Relaxed structures from a DFT study of W on Si's site at the perfect screw dislocation in Si (Fd-3m)

They can include metastable forms and reference structures, such as a clean host or a free molecule. Learned potentials proposed many of the starting structures, and made any amorphous part.

The defect in the dipole's cell (Si575W), relaxed in r2SCAN:
576
Lattice="20.3435 -18.8596 1.9249 19.8426 18.8596 -1.9245 0 0 15.3992" pbc="T T T"
Si 28.887 9.812 -0.932
Si 13.271 6.645 -0.655
Si 13.265 9.012 -0.744
Si 26.652 9.07 -0.714
Si 15.491 9.795 -0.58
Si 15.483 12.156 -0.562
Si 24.41 13.001 -0.566
Si 17.763 5.877 -0.467
Si 24.438 5.909 -0.516
Si 19.971 9.036 -0.496
Si 22.194 9.838 -0.528
Si 22.185 12.197 -0.482
Si 17.71 12.937 -0.461
Si 19.983 6.679 -0.447
Si 17.797 3.522 -0.321
Si 17.687 15.291 -0.336
Si 19.903 16.101 -0.299
Si 13.576 -0.452 0.05
Si 26.708 -0.36 0.049
Si 15.742 0.367 -0.029
Si 39.058 0.385 0.009
Si 19.849 18.452 -0.044
Si 5.596 0.438 0.083
Si 24.654 -3.503 0.384
Si 13.504 -2.812 0.362
Si 28.816 0.546 0.445
Si 5.489 2.783 0.358
Si 34.533 3.501 0.422
Si 26.877 -2.691 0.518
Si 11.319 -3.703 0.648
Si 32.322 2.691 0.601
Si 7.72 3.511 0.604
Si 11.305 -6.023 0.728
Si 7.711 5.886 0.694
Si 29.141 -6.643 0.802
Si 29.998 6.702 0.908
Si 9.921 9.028 0.943
Si 9.925 6.662 1.033
Si 30.015 9.052 0.958
Si 9.052 -6.688 1.056
Si 31.337 -5.808 1.1
Si 31.318 -3.409 1.128
Si 12.15 9.795 1.143
Si 27.752 6.017 1.216
Si 12.207 2.682 1.344
Si 27.737 3.702 1.296
Si 14.403 5.864 1.322
Si 25.544 9.844 1.261
Si 25.543 12.209 1.312
Si 6.761 -2.669 1.385
Si 16.629 6.653 1.428
Si 23.326 6.696 1.421
Si 16.616 9.011 1.366
Si 23.317 9.055 1.382
Si 18.841 9.805 1.425
Si 14.367 12.927 1.356
Si 4.542 -3.494 1.505
Si 33.565 -2.763 1.483
Si 14.426 3.5 1.482
Si 21.105 5.897 1.488
Si 18.828 12.162 1.462
Si 21.05 12.962 1.464
Si 10.29 -0.55 1.607
Si 18.919 2.735 1.642
Si 25.563 2.792 1.566
Si 21.131 3.54 1.628
Si 21.019 15.316 1.601
Si 33.491 -0.422 1.814
Si 23.345 -0.383 1.93
Si 2.196 0.41 1.91
Si 12.411 0.357 1.884
Si 19.006 0.384 1.904
Si 25.509 0.434 1.867
Si 35.713 0.37 1.919
Si 16.794 -0.428 1.954
Si 6.673 -0.343 2.031
Si 19.165 -16.125 2.192
Si 21.375 -15.308 2.207
Si 21.282 -3.54 2.203
Si 16.832 -2.782 2.185
Si 23.494 -2.726 2.244
Si 21.349 -12.953 2.336
Si 19.089 -6.698 2.338
Si 21.307 -5.894 2.342
Si 14.62 -3.587 2.293
Si 35.668 2.711 2.283
Si 4.363 3.57 2.285
Si 16.889 -12.21 2.385
Si 23.567 -12.149 2.406
Si 16.879 -9.855 2.433
Si 23.565 -9.791 2.435
Si 19.1 -9.054 2.384
Si 14.631 -5.942 2.426
Si 14.667 -13.005 2.489
Si 25.788 -6.627 2.498
Si 10.155 -2.775 2.517
Si 12.412 -9.086 2.642
Si 25.784 -8.982 2.565
Si 12.417 -6.739 2.641
Si 28.038 -3.487 2.553
Si 31.156 3.499 2.625
Si 28.023 -5.855 2.674
Si 8.814 2.867 2.651
Si 31.152 5.86 2.739
Si 8.71 0.56 2.932
Si 28.778 0.582 2.89
Si 28.887 9.837 2.935
Si 32.49 -6.707 3.027
Si 7.933 -5.871 3.049
Si 11.057 5.853 3.027
Si 30.252 -2.74 3.129
Si 28.902 2.887 3.133
Si 13.266 9.015 3.126
Si 7.946 -3.501 3.161
Si 11.063 3.486 3.175
Si 13.278 6.65 3.208
Si 26.658 6.717 3.201
Si 26.659 9.073 3.172
Si 15.497 9.784 3.275
Si 22.191 9.829 3.321
Si 15.486 12.138 3.295
Si 24.407 12.988 3.278
Si 34.7 -3.577 3.397
Si 17.755 5.873 3.381
Si 24.438 5.927 3.352
Si 19.979 6.672 3.402
Si 19.966 9.03 3.352
Si 22.183 12.188 3.364
Si 17.707 12.938 3.394
Si 36.917 -2.785 3.531
Si 3.389 -2.728 3.487
Si 15.566 2.708 3.471
Si 17.785 3.515 3.528
Si 24.458 3.573 3.488
Si 17.681 15.294 3.525
Si 22.249 2.763 3.579
Si 19.895 16.101 3.561
Si 3.235 -0.387 3.828
Si 36.883 -0.433 3.786
Si 26.755 -0.337 3.755
Si 15.619 0.363 3.832
Si 22.303 0.413 3.847
Si 39.086 0.381 3.84
Si 19.819 18.45 3.841
Si 13.391 -0.456 3.933
Si 20.111 -0.402 3.866
Si 5.403 0.429 3.905
Si 32.505 0.367 3.857
Si 22.498 -16.1 4.105
Si 17.951 -3.568 4.125
Si 20.162 -2.755 4.099
Si 30.391 -0.548 4.119
Si 18.04 -15.342 4.15
Si 24.633 -3.493 4.228
Si 13.492 -2.801 4.212
Si 5.472 2.788 4.211
Si 18.011 -12.986 4.288
Si 24.687 -12.936 4.333
Si 20.23 -12.181 4.272
Si 20.221 -9.824 4.31
Si 22.442 -9.02 4.346
Si 15.755 -6.725 4.338
Si 22.434 -6.662 4.292
Si 17.972 -5.923 4.257
Si 26.851 -2.673 4.338
Si 34.526 3.488 4.27
Si 15.758 -9.081 4.375
Si 24.656 -5.854 4.379
Si 32.309 2.679 4.438
Si 13.54 -12.235 4.461
Si 26.909 -12.153 4.498
Si 13.539 -9.884 4.519
Si 26.907 -9.799 4.505
Si 11.26 -3.525 4.465
Si 7.657 3.681 4.491
Si 11.265 -5.901 4.567
Si 7.667 6 4.561
Si 29.135 -9.044 4.741
Si 29.139 -6.686 4.658
Si 30.02 6.65 4.732
Si 9.923 9.021 4.797
Si 30.019 9.013 4.794
Si 9.048 -6.662 4.922
Si 9.919 6.665 4.88
Si 31.392 -6.02 4.953
Si 31.412 -3.705 4.978
Si 12.15 9.78 5.032
Si 27.807 5.876 5.076
Si 25.532 9.858 5.119
Si 6.771 -2.703 5.207
Si 12.216 2.652 5.224
Si 27.825 3.502 5.181
Si 14.402 5.848 5.18
Si 16.619 9.005 5.222
Si 23.311 9.059 5.238
Si 25.53 12.215 5.172
Si 14.371 12.9 5.218
Si 4.548 -3.512 5.344
Si 33.59 -2.817 5.334
Si 14.433 3.481 5.342
Si 21.099 5.901 5.342
Si 16.629 6.645 5.282
Si 23.318 6.702 5.28
Si 18.844 9.803 5.276
Si 18.836 12.161 5.311
Si 21.059 12.965 5.312
Si 25.591 2.777 5.411
Si 21.035 15.322 5.447
Si 8.691 0.53 5.454
Si 18.914 2.737 5.492
Si 21.128 3.545 5.482
Si 33.666 -0.465 5.679
Si 6.572 -0.377 5.737
Si 18.989 0.385 5.746
Si 25.698 0.435 5.705
Si 16.793 -0.429 5.766
Si 23.474 -0.377 5.781
Si 2.187 0.405 5.815
Si 35.827 0.352 5.769
Si 12.307 0.326 5.878
Si 19.171 -16.129 6.034
Si 16.827 -2.782 6.028
Si 21.38 -15.319 6.053
Si 14.617 -3.593 6.139
Si 21.282 -3.534 6.055
Si 23.495 -2.723 6.098
Si 35.682 2.691 6.118
Si 4.356 3.566 6.142
Si 21.353 -12.964 6.185
Si 16.884 -12.214 6.238
Si 19.098 -9.053 6.236
Si 19.089 -6.697 6.192
Si 21.307 -5.891 6.194
Si 14.664 -13.016 6.345
Si 23.571 -12.161 6.256
Si 16.877 -9.857 6.285
Si 23.561 -9.805 6.284
Si 25.776 -6.664 6.338
Si 14.631 -5.949 6.268
Si 25.787 -9.025 6.408
Si 12.408 -6.733 6.445
Si 27.992 -3.514 6.365
Si 8.822 2.755 6.36
Si 12.406 -9.091 6.464
Si 27.999 -5.879 6.511
Si 10.164 -2.885 6.512
Si 31.14 3.462 6.483
Si 30.371 -0.612 6.592
Si 31.137 5.831 6.593
Si 30.254 -2.917 6.812
Si 10.271 -0.578 6.783
Si 28.893 9.797 6.777
Si 32.488 -6.728 6.948
Si 7.916 -5.867 6.915
Si 11.04 5.852 6.875
Si 7.915 -3.501 7.045
Si 11.03 3.483 7
Si 26.668 6.691 7.01
Si 13.271 8.988 6.989
Si 26.662 9.049 7
Si 28.957 2.669 7.095
Si 13.273 6.628 7.062
Si 15.497 9.778 7.132
Si 24.409 13.003 7.137
Si 17.761 5.879 7.237
Si 24.445 5.911 7.195
Si 19.969 9.037 7.207
Si 22.192 9.839 7.175
Si 15.494 12.135 7.156
Si 22.184 12.198 7.22
Si 17.715 12.93 7.245
Si 34.696 -3.613 7.259
Si 3.411 -2.727 7.329
Si 15.582 2.712 7.332
Si 24.472 3.556 7.334
Si 19.982 6.68 7.257
Si 36.903 -2.796 7.399
Si 22.256 2.756 7.424
Si 17.795 3.523 7.384
Si 17.696 15.285 7.372
Si 19.908 16.099 7.405
Si 32.385 0.283 7.547
Si 36.835 -0.45 7.698
Si 3.37 -0.382 7.684
Si 20.112 -0.403 7.705
Si 26.717 -0.385 7.732
Si 15.741 0.368 7.676
Si 22.333 0.405 7.675
Si 39.034 0.372 7.723
Si 19.846 18.45 7.658
Si 13.575 -0.452 7.753
Si 5.596 0.437 7.784
Si 20.158 -2.756 7.95
Si 22.487 -16.1 7.967
Si 18.045 -15.346 7.993
Si 17.944 -3.565 7.974
Si 28.873 0.432 8.031
Si 18.012 -12.993 8.134
Si 20.229 -12.187 8.118
Si 22.427 -6.674 8.14
Si 17.964 -5.923 8.108
Si 24.621 -3.522 8.069
Si 13.505 -2.813 8.064
Si 5.487 2.783 8.06
Si 34.526 3.454 8.099
Si 24.685 -12.939 8.194
Si 20.218 -9.831 8.158
Si 15.75 -9.087 8.226
Si 22.437 -9.029 8.194
Si 15.745 -6.729 8.19
Si 24.647 -5.877 8.222
Si 26.833 -2.722 8.198
Si 13.523 -12.24 8.311
Si 32.323 2.601 8.25
Si 7.719 3.51 8.306
Si 26.9 -12.138 8.397
Si 13.522 -9.875 8.367
Si 26.899 -9.79 8.383
Si 11.305 -6.027 8.432
Si 11.319 -3.706 8.351
Si 7.709 5.886 8.397
Si 29.123 -6.691 8.5
Si 29.134 -9.048 8.591
Si 30.026 6.626 8.598
Si 9.923 6.661 8.738
Si 9.918 9.026 8.65
Si 30.024 8.998 8.655
Si 9.055 -6.698 8.763
Si 31.335 -5.917 8.82
Si 31.297 -3.555 8.852
Si 27.787 5.935 8.923
Si 12.145 9.796 8.87
Si 12.205 2.682 9.047
Si 27.793 3.587 8.953
Si 14.404 5.858 9.036
Si 25.546 9.839 8.96
Si 25.544 12.206 9.013
Si 6.76 -2.667 9.086
Si 16.629 6.651 9.134
Si 23.327 6.697 9.124
Si 16.619 9.008 9.077
Si 23.317 9.055 9.084
Si 18.842 9.805 9.129
Si 14.366 12.921 9.065
Si 4.542 -3.492 9.206
Si 33.543 -2.865 9.175
Si 14.425 3.496 9.189
Si 21.106 5.896 9.19
Si 18.832 12.161 9.167
Si 21.052 12.964 9.166
Si 10.289 -0.549 9.306
Si 18.923 2.733 9.344
Si 25.59 2.754 9.265
Si 21.138 3.539 9.33
Si 21.024 15.318 9.303
Si 33.378 -0.546 9.514
Si 35.627 0.31 9.636
Si 2.195 0.412 9.611
Si 12.408 0.357 9.585
Si 19.003 0.382 9.615
Si 25.626 0.406 9.613
Si 16.791 -0.431 9.659
Si 23.425 -0.386 9.655
Si 6.676 -0.341 9.732
Si 19.154 -16.136 9.889
Si 21.365 -15.317 9.907
Si 21.282 -3.543 9.905
Si 16.832 -2.786 9.888
Si 23.498 -2.736 9.948
Si 21.341 -12.962 10.037
Si 19.086 -6.705 10.039
Si 21.305 -5.899 10.044
Si 14.619 -3.594 9.995
Si 35.651 2.659 9.96
Si 4.363 3.575 9.986
Si 16.876 -12.232 10.084
Si 23.559 -12.159 10.107
Si 16.871 -9.872 10.133
Si 23.555 -9.803 10.135
Si 19.092 -9.064 10.084
Si 14.628 -5.951 10.127
Si 14.653 -13.043 10.184
Si 25.767 -6.648 10.192
Si 27.978 -3.541 10.204
Si 10.154 -2.774 10.217
Si 12.41 -9.107 10.342
Si 25.773 -8.997 10.264
Si 12.414 -6.754 10.343
Si 31.164 3.37 10.327
Si 27.997 -5.89 10.361
Si 8.815 2.869 10.352
Si 29.341 -0.125 10.538
Si 31.137 5.77 10.462
Si 30.094 -2.532 10.584
Si 8.712 0.563 10.632
Si 28.891 9.82 10.62
Si 7.932 -5.871 10.748
Si 11.057 5.858 10.731
Si 32.481 -6.703 10.767
Si 13.264 9.023 10.839
Si 7.946 -3.501 10.861
Si 28.866 2.807 10.862
Si 11.062 3.49 10.878
Si 13.277 6.655 10.917
Si 26.667 6.689 10.884
Si 26.665 9.053 10.86
Si 24.443 5.912 11.047
Si 15.495 9.793 10.982
Si 22.191 9.832 11.02
Si 15.484 12.151 11.006
Si 24.407 12.993 10.973
Si 34.699 -3.582 11.107
Si 17.756 5.871 11.083
Si 19.977 6.673 11.101
Si 19.968 9.03 11.053
Si 22.184 12.19 11.065
Si 17.708 12.941 11.096
Si 36.917 -2.792 11.235
Si 3.392 -2.723 11.187
Si 15.566 2.703 11.171
Si 17.784 3.513 11.227
Si 24.478 3.556 11.181
Si 17.686 15.296 11.227
Si 22.262 2.753 11.274
Si 19.899 16.104 11.26
Si 26.998 -0.407 11.438
Si 3.241 -0.381 11.525
Si 36.864 -0.441 11.485
Si 32.294 0.218 11.541
Si 15.612 0.359 11.531
Si 22.331 0.403 11.546
Si 39.074 0.379 11.536
Si 19.827 18.454 11.531
Si 13.386 -0.459 11.632
Si 20.128 -0.408 11.564
Si 5.407 0.436 11.602
Si 22.496 -16.097 11.805
Si 18.024 -15.366 11.848
Si 17.952 -3.574 11.827
Si 20.166 -2.761 11.802
Si 24.631 -3.512 11.928
Si 13.49 -2.804 11.911
Si 5.476 2.796 11.911
Si 17.995 -13.006 11.987
Si 24.69 -12.929 12.034
Si 20.218 -12.193 11.973
Si 20.213 -9.834 12.011
Si 22.436 -9.029 12.047
Si 15.749 -6.739 12.038
Si 22.43 -6.671 11.993
Si 17.968 -5.932 11.958
Si 26.851 -2.717 12.037
Si 34.576 3.463 11.969
Si 15.747 -9.101 12.075
Si 24.652 -5.867 12.081
Si 13.52 -12.283 12.158
Si 26.913 -12.14 12.199
Si 13.527 -9.918 12.22
Si 26.913 -9.781 12.206
Si 11.258 -3.529 12.164
W 30.365 1.443 12.191
Si 7.661 3.691 12.191
Si 11.264 -5.906 12.264
Si 32.328 2.851 12.292
Si 7.672 6.012 12.26
Si 29.142 -9.011 12.441
Si 29.138 -6.644 12.351
Si 30.011 6.648 12.424
Si 30.015 9.012 12.485
Si 9.924 9.05 12.494
Si 9.048 -6.674 12.614
Si 31.347 -5.819 12.603
Si 31.311 -3.43 12.568
Si 9.923 6.687 12.579
Si 12.134 9.86 12.708
Si 27.803 5.882 12.773
Si 25.531 9.861 12.801
Si 6.771 -2.699 12.904
Si 12.216 2.652 12.923
Si 27.781 3.505 12.89
Si 14.405 5.844 12.878
Si 16.62 9.007 12.921
Si 23.312 9.057 12.932
Si 25.53 12.217 12.862
Si 14.354 12.96 12.905
Si 4.55 -3.508 13.042
Si 33.556 -2.735 12.992
Si 14.434 3.478 13.041
Si 21.099 5.899 13.036
Si 16.629 6.647 12.982
Si 23.318 6.699 12.97
Si 18.845 9.804 12.975
Si 18.837 12.162 13.01
Si 21.059 12.967 13.012
Si 25.577 2.741 13.117
Si 21.036 15.324 13.147
Si 8.693 0.533 13.154
Si 18.915 2.734 13.185
Si 21.129 3.544 13.17
Si 6.574 -0.373 13.435
Si 33.63 -0.368 13.368
Si 18.984 0.381 13.431
Si 25.796 0.394 13.356
Si 16.789 -0.434 13.458
Si 23.531 -0.385 13.461
Si 2.193 0.411 13.508
Si 35.827 0.369 13.466
Si 12.305 0.326 13.577
Si 19.166 -16.132 13.734
Si 16.826 -2.786 13.726
Si 21.378 -15.317 13.753
Si 14.615 -3.596 13.837
Si 21.293 -3.534 13.759
Si 23.514 -2.727 13.804
Si 4.36 3.574 13.841
Si 21.355 -12.96 13.884
Si 16.876 -12.224 13.939
Si 19.094 -9.058 13.936
Si 19.089 -6.699 13.892
Si 21.31 -5.892 13.896
Si 35.692 2.699 13.851
Si 14.65 -13.029 14.05
Si 23.575 -12.152 13.956
Si 16.871 -9.864 13.985
Si 23.57 -9.794 13.984
Si 25.796 -6.636 14.043
Si 14.629 -5.952 13.965
Si 25.797 -9.002 14.11
Si 12.406 -6.738 14.141
Si 28.03 -3.451 14.067
Si 8.825 2.759 14.057
Si 12.403 -9.097 14.16
Si 28.021 -5.826 14.216
Si 10.163 -2.884 14.209
Si 30.351 -0.237 14.286
Si 31.09 3.562 14.277
Si 31.109 5.909 14.321
Si 30.245 -2.615 14.46
Si 10.27 -0.577 14.483
Si 32.456 -6.615 14.6
Si 7.915 -5.867 14.604
Si 11.041 5.859 14.568
Si 7.914 -3.5 14.739
Si 11.033 3.488 14.697
Si 26.647 6.722 14.694
Si 28.895 2.728 14.844
Si 34.668 -3.54 14.939
Si 3.412 -2.725 15.028
Si 15.584 2.71 15.028
Si 24.451 3.551 15.025
Si 36.898 -2.776 15.087
Si 22.24 2.755 15.116
Si 22.323 0.402 15.331
Si 32.406 0.401 15.3
Si 3.371 -0.381 15.382
Si 20.105 -0.406 15.382
Si 36.866 -0.431 15.382
Si 20.157 -2.756 15.646
Si 22.492 -16.095 15.665
Si 18.054 -15.336 15.698
Si 17.944 -3.564 15.672
Si 18.016 -12.983 15.835
Si 20.234 -12.179 15.816
Si 22.439 -6.663 15.842
Si 17.964 -5.921 15.806
Si 24.692 -12.929 15.892
Si 20.224 -9.824 15.857
Si 15.75 -9.082 15.925
Si 22.445 -9.02 15.893
Si 15.745 -6.725 15.888
Si 24.662 -5.86 15.928
Si 13.517 -12.229 16.018
Si 26.907 -12.122 16.096
Si 13.522 -9.864 16.066
Si 26.91 -9.77 16.083
Si 29.144 -9.012 16.292
